crystal	system	method	remark	result
monoclinic zirconium oxide	substitutional W on the Zr site	r²SCAN with HSE06 band edges	spin-orbit coupling matters here, and is left out; less sure for a partly filled d or f shell; the host's gap may be too narrow	(+2/+1) defect level above the top of the valence band 2.96 eV; (+2/+1) defect level below the bottom of the conduction band 2.25 eV; (+1/0) defect level above the top of the valence band 3.46 eV; (+1/0) defect level below the bottom of the conduction band 1.75 eV
the reaction CHCHCCH* → CHCHCC* + H* on Cu(111)	-	optB88-vdW//rev-vdW-DF2	the same calculation in rev-vdW-DF2 missed its lab check	transition-state energy relative to the adsorbed reactant 1.35 eV
wz-ZnO with a cation-site Ca concentration of 8.33%	(0001) film, -1% biaxial strain, one Zn44Ca4O48 SQS	r²SCAN+rVV10	-	volumetric mass density 5.500 g/cm³; effective polar phonon frequency normal to the c axis 407 cm^-1; effective polar phonon frequency (∥ c) 384 cm^-1
amorphous InGaZnO4 of low density (5.24 g/cm³)	In atom (with a share of the trapped electrons; neighbours O at 2.07, 2.11 and 2.12 Å; nearest metal In at 2.77 Å; 1.46 Å from the defect) at an O vacancy (charge 0; the missing O was bonded to 3 In and 1 Zn; nearest metals In at 1.5 Å, In at 2.0 Å, Zn at 2.8 Å, In at 2.8 Å and In at 3.3 Å)	r2SCAN	not checked against measurements; a learned potential made the glass; with the core hole its sign may differ	initial-state In 1s core-level binding energy shift relative to the In average in the defect-free film 0.20 eV; initial-state In 1s core-level binding energy shift relative to the same atom in the defect-free structure 0.19 eV